Simulation summary

Q: What does DFT-HSE06 give for CuGa2AsS2 (I-4m2, no. 119)?
A: The calculated minimum vertical gap between the valence and conduction bands is 1.16 eV and the calculated band gap with SOC is 1.14 eV.

Q: What does DFT-HSE06 give for rutile SnO2?
A: The calculated minimum vertical gap between the valence and conduction bands is 2.56 eV and the calculated band gap with SOC is 2.56 eV.
In experiments on SnO2 (P42/mnm), the band gap is 3.5 eV (rutile).

Q: What does DFT-HSE06 give for PbTi(BO3)2 (R-3, no. 148)?
A: The calculated minimum vertical gap between the valence and conduction bands is 4.06 eV.

Task: estimate the DFT-HSE06 result for huanzalaite (MgWO4).
Answer: calculated minimum vertical gap between the valence and conduction bands 4.94 eV
In experiments on it, the band gap is 4.06 eV (wolframite, direct, optical absorption).

Q: What does HSE06+D3 give for RbAlO2 (Fd-3m)?
A: The calculated minimum vertical gap between the valence and conduction bands is 5.22 eV, the calculated band gap with SOC is 5.21 eV, the calculated density is 3.80 g/cm³ and the E_compound − E_competing phases is 33 meV per atom.

Task: estimate the DFT-HSE06 result for orthorhombic black P.
Answer: calculated minimum vertical gap between the valence and conduction bands 0.40 eV
As measured, it has a band gap of 0.31 eV (black, electrical and photoconductivity measurements).

Q: What does DFT-HSE06 give for stannite-type CuZn2InS4?
A: The calculated minimum vertical gap between the valence and conduction bands is 2.06 eV, the calculated density is 4.38 g/cm³ and the E_compound − E_competing phases is 3 meV per atom.

Task: estimate the HSE06+D3 result for In4Sb2S9 (P2_1/m, no. 11).
Answer: calculated minimum vertical gap between the valence and conduction bands 2.25 eV, calculated band gap with SOC 2.17 eV, calculated density 4.89 g/cm³ and E_compound − E_competing phases 4 meV per atom

Q: What does DFT-HSE06 give for Tl4SnI6 (P4/mnc, no. 128)?
A: The calculated minimum vertical gap between the valence and conduction bands is 2.40 eV and the calculated band gap with SOC is 1.56 eV.

Q: What does DFT-HSE06 give for AlVO4 (P-1, no. 2)?
A: The calculated minimum vertical gap between the valence and conduction bands is 4.88 eV, the calculated density is 3.34 g/cm³ and the E_compound − E_competing phases is -35 meV per atom.

Task: estimate the DFT-HSE06 result for GeSi7 (P-43m, no. 215).
Answer: calculated minimum vertical gap between the valence and conduction bands 0.96 eV, calculated density 2.73 g/cm³ and E_compound − E_competing phases 6 meV per atom

Q: What does DFT-HSE06 give for Ca3Nb2O8 (I41/a)?
A: The calculated minimum vertical gap between the valence and conduction bands is 5.29 eV, the calculated band gap with SOC is 5.29 eV, the calculated density is 4.22 g/cm³ and the E_compound − E_competing phases is 18 meV per atom.
As measured, Ca3Nb2O8 (phase not stated) has a density of 4.23 g/cm³.

Task: estimate the DFT-HSE06 result for Be2Ge2As3P (C2, no. 5).
Answer: calculated minimum vertical gap between the valence and conduction bands 1.71 eV and calculated band gap with SOC 1.24 eV

Q: What does DFT-HSE06 give for Mg2CdTe3 (Cc, no. 9)?
A: The calculated minimum vertical gap between the valence and conduction bands is 2.71 eV.

Q: What does DFT-HSE06 give for orthorhombic perovskite ZnGeO3?
A: The calculated minimum vertical gap between the valence and conduction bands is 3.97 eV.

Q: What does DFT-HSE06 give for rhombohedral Bi2Te3 (R-3m, no. 166)?
A: The calculated minimum vertical gap between the valence and conduction bands is 0.86 eV and the calculated band gap with SOC is 0.09 eV.
In experiments on it, the smallest direct gap is 0.18 eV and the band gap is 0.15 eV (300 K).